{"compound": "o-hafnia", "space_group": "#29", "system": "titanium–fluorine complex (Ti_Hf–F_O), charge -1, spin 1, on the O site with 3 Hf at a mean 2.10 Å, about C1 symmetry, nucleus: Ti with 6 O at 2.16 to 2.39 Å and 1 F at 2.20 Å, part of the defect and with the most spin", "method": "PBEsol on HSE06 geometries", "remark": "not checked against measurements; the electron may be partly the host's own", "⁴⁷Ti QCC [MHz]": -23.9}
{"compound": "monoclinic ZrO2", "space_group": "P21/c", "system": "Hf on Zr's site next to Ti on Zr's site, charge -2, spin 1, about C1 symmetry, nucleus: Ti with 7 O at 2.15 to 2.34 Å, part of the defect and with the most spin", "method": "PBEsol on HSE06 geometries", "remark": "not checked against measurements", "⁴⁷Ti QCC [MHz]": -18.1}
{"compound": "wurtzite AlN", "space_group": "P63mc", "system": "Ti on Al's site, charge -1, spin 1, about C3v symmetry, nucleus: Ti with 4 N at 2.07 to 2.22 Å, part of the defect and with the most spin", "method": "DD-PBE0 on HSE06 geometries", "remark": "not checked against measurements", "⁴⁷Ti QCC [MHz]": 4.12}
{"compound": "4H-SiC", "space_group": "P63mc", "system": "Ga on Si's site next to Ti on Si's site, 4H polytype, charge 0, spin 1/2, on the hexagonal site of Si and the quasi-cubic site of Si, about Cs symmetry, nucleus: Ti with 4 C at 1.97 to 2.01 Å, part of the defect, 3.7 Å from the atom with the most spin", "method": "PBEsol on HSE06 geometries", "remark": "not checked against measurements; probably depends on the cell's size", "⁴⁷Ti QCC [MHz]": 14.8}
{"compound": "HfSiO4 (hafnium silicate)", "space_group": "#141", "system": "titanium–aluminum complex (Ti_Hf–Al_Si), charge +1, spin 1, about C1 symmetry, nucleus: Ti with 8 O at 1.94 to 2.35 Å, part of the defect, 4.49 Å from the atom with the most spin", "method": "r²SCAN on HSE06 geometries", "remark": "not checked against measurements; the sign means little, as η is near 1", "⁴⁷Ti QCC [MHz]": -39.6}
{"compound": "rutile titanium dioxide", "system": "vacancy–magnesium complex (V_O–Mg_Ti), charge -1, spin 1/2, about C1 symmetry, nucleus: Ti with 6 O at 1.92 to 2.00 Å, 3.58 Å from the atom with the most spin, mean of 2 alike", "method": "PBEsol on HSE06 geometries", "remark": "not checked against measurements", "⁴⁷Ti QCC [MHz]": -12.1}